Task: estimate the r2SCAN on r2SCAN+rVV10 geometries result for a surface In atom (bonded to 3 As, and to O of the adsorbate; 0.3 Å below the adsorbate-free surface's top heavy atom) beside the adsorbed product of the step MeOH → OMe* + H* (MeOH dissociates at a bond to H) on bare InAs(110) (coverage 0.64 per nm²) (remark: the product may have lower forms).
Answer: ground-state partial charge on In from Bader analysis 1.08 e and Bader charge of In with the core hole (hole charge included) 1.24 e

Q: What does DFT (r2SCAN) give for In_i in amorphous Ti35Al15N50 (relaxed from the largest voids, site-averaged) (remark: a learned potential made the glass)?
A: The electrons lost by In at its resting site (Bader analysis) is 0.42 e, the atoms-in-molecules (AIM) volume of In at its stable site is 19.3 Å3, the magnetic moment of In at rest is 0 μ_B and the relaxed NN distance around In is 2.30 angstrom.